Calculated properties

HfO(CO₃) in P-1, No. 2
functional: r²SCAN+rVV10
calculated band gap: 5.3 eV

AgSbTe3 in C2
functional: HSE06+D3
remark: without spin-orbit coupling
calculated band gap: 0.2 eV